Computed values

## Cd2TeSe [P-4m2, no. 115]
r²SCAN results
energy of mixing from CdTe and CdSe in the F-43m structure: 14.64 meV/atom